DFT results

We ran PBEsol on MnCo3 (#166) (remark: doubtful) and found that its heat of formation is 0.05 eV/atom.
When FrInS2 (#15) is calculated with PBEsol, the heat of formation is -0.91 eV/atom.
We ran r²SCAN on CaScCu2Ge2 (#164) and found that its heat of formation is -0.62 eV/atom.
We ran PBEsol on B2CS (#122) and found that its heat of formation is -0.25 eV/atom.
Measurements on CrSi2 (P6222) find a formation enthalpy of -80 kJ/mol, or -0.276 eV/atom (298 K). When CrSi2 (#123) is calculated with r²SCAN (remark: not the ground state), the heat of formation is -0.10 eV/atom.
When ScRhCd4 (#216) is calculated with PBEsol, the heat of formation is -0.11 eV/atom.
We ran r²SCAN on K2TeBr4I2 (#12) and found that its heat of formation is -1.19 eV/atom.
We ran r²SCAN on ordered GaAs0.75Sb0.25 (#121) and found that its heat of formation is -0.38 eV/atom.
We ran PBEsol on BaSrPt (I4mm) and found that its heat of formation is -0.52 eV/atom.
We ran PET-OMat-S (machine-learned potential) on MoPt3Al2 (P4/mmm) and found that its heat of formation is -0.71 eV/atom.
We ran rVV10 on V2TiS5Te (#156) and found that its heat of formation is -0.95 eV/atom.
We ran r²SCAN on PdNiP (#189) and found that its heat of formation is -0.47 eV/atom.